Calculations on CdTa2O6 (P21/c) with PBE yield a density of 8.16 g/cm³, an energy above competing phases of 30 meV/atom and a cohesive energy of 6.43 eV/atom.
Calculations on ZrTa3O6 (R-3) with r2SCAN yield a density of 8.67 g/cm³, an energy above competing phases of 3 meV/atom and a cohesive energy of 7.53 eV/atom.
Calculations on NdPdSi (P6₃/mmc) with PBE yield a density of 7.12 g/cm³, an energy above competing phases of 34 meV/atom and a states at Fermi level of 0.83 per eV per atom.
With r2SCAN+rVV10, we obtain for ZrNS (P-3m1) a density of 4.82 g/cm³, an energy above competing phases of 206 meV/atom, a cohesive energy of 6.16 eV/atom and a states at Fermi level of 0.03 per eV per atom.
Calculations on MnV₂O₆ (C2/c) with r2SCAN+U yield a density of 3.32 g/cm³ and an energy above competing phases of -22 meV/atom.
Calculations on TaWB₂ (P6₃/mmc) with r2SCAN yield a density of 13.07 g/cm³, an energy above competing phases of 670 meV/atom, a cohesive energy of 7.05 eV/atom and a states at Fermi level of 0.43 per eV per atom.
Calculations on MnNb2S4 (Cc) with r2SCAN+rVV10 yield a density of 4.97 g/cm³, an energy above competing phases of -20 meV/atom and a cohesive energy of 5.49 eV/atom. As measured, Mn0.5NbS2 (alloy, hexagonal) has a density of 4.71 g/cm³.
Calculations on orthorhombic FeGaO₃ (Pna2₁) with r2SCAN yield a density of 5.55 g/cm³, an energy above competing phases of 17 meV/atom and a cohesive energy of 5.08 eV/atom. As measured, it has a density of 5.53 g/cm³ (orthorhombic, single crystal, X-ray density, Ga(2-x)Fe(x)O3 with x near 1, X-ray diffraction).